ωB97M-V//ωB97X-D3(BJ) predicts that the gas-phase dissociation Ta(NMe2)5⁺ → Ta(NMe2)4⁺ + NMe2 (remark: not checked against measurements) has a dissociation energy at 0 K of 0.99 eV.
HSE06 predicts that Ba/W co-substituted ZrO2 (monoclinic, P21/c) with cation fractions of 6.25% and 6.25%, respectively (stress-free, one quasi-random Zr28Ba2W2O64 cell) (remark: not checked against measurements) has a smallest pseudocubic lattice constant of 5.181 Å, an intermediate pseudocubic lattice constant of 5.217 Å and a longest edge of the pseudocubic cell of 5.443 Å.
LDA predicts that rutile-phase TiO2 in which, per 16 formula units, N occupies 2 of the O sites and 1 O site is left empty (lowest arrangement found, stress-free, space group Cm, the ideal rutile cell's axes a ≤ b) (remark: not checked against measurements; undoped rutile TiO2 comes out much too soft; includes local shifts around the defects) has an average Ti polar off-centering along a of 0.019 Å, a mean polar displacement Δ_Ti along b of 0.019 Å and an average polar displacement of Ti along c of 0.021 Å.
ωB97M-V/SMD//B3LYP-D4 with no outer waters predicts that aqueous [Al(HO2)(OH)(H2O)4]⁺ (octahedral, singlet, ligand bound by 1 O, protonated at O; ligand, in any protonation state: peroxide) has a WBI between Al and the ligand's donor O of 0.49, a Wiberg index W_Al–OH of 0.58, a lowest Al–OH2 Wiberg bond index of 0.32 and a maximum Al–OH₂ Wiberg bond index of 0.34.